Simulation summary

We ran SevenNet-l3i5 (machine-learned potential) on Sr4Cu4Sb3As (I4mm) and found that its volume is 25.5 Å³ per atom.
When Nb4TeSe3S4 (Pm) is calculated with rVV10, the volume is 21.9 Å³ per atom.
We ran r2SCAN+rVV10 on SrAg2GeS4 (Pmn21) (remark: doubtful: it relaxed to a cell whose proportions differ from the given one's by over 8%) and found that its volume is 23.5 Å³ per atom.
We ran EAM (force field) on Mg2Pd5Ag3Au2 (Cm) and found that its volume is 16.5 Å³ per atom.
When MoWS3 (Pm) is calculated with DFT (PBEsol), the volume is 16.0 Å³ per atom.
When Cd2TaN3 (C2/m) is calculated with DFT (r2SCAN), the volume is 12.6 Å³ per atom.
When ScPd6Pb2 (P-62m) is calculated with r2SCAN+rVV10, the volume is 17.4 Å³ per atom.
When KUF6 (R-3) is calculated with DFT (PBEsol), the volume is 16.8 Å³ per atom.
When RbYTlInI6 (R3) is calculated with PET-MAD-S 1.6 (machine-learned potential), the volume is 48.5 Å³ per atom.
When TaNb3C4 (Pm-3m) is calculated with DFT (r2SCAN), the volume is 11.4 Å³ per atom.
We ran rVV10 on Mo2S2SeTe (C2/m) and found that its volume is 21.5 Å³ per atom.
When CdZn2SSe2 (I-4m2) is calculated with DFT (PBEsol), the volume is 23.0 Å³ per atom.